First-principles data

Crystal; Symmetry; Case; Method; WF [eV]
GePtSi2Zr2; -; (100)-oriented film, roughly 8 angstroms thick, using the ordered phase's crystallographic axes, outermost germanium atoms replaced by tantalum; SG4; 4.08
(0 0 1) monoclinic AgCu4 surface; #12; film thickness 12.4 Å; HSE06; 4.11